Computed values

Task: estimate the r²SCAN+rVV10 result for the reaction Si-H* + Ti(OiPr)4 → Si-Ti(OiPr)3* + iPrOH (ligand exchange on a hydrogen-ended surface) on H-terminated Si0.5Ge0.5(100)-(2×1) with one H per dimer atom (1.22 nm² cell) (remark: one random arrangement of the alloy).
Answer: new Ti-Si bond length in the product 2.60 angstrom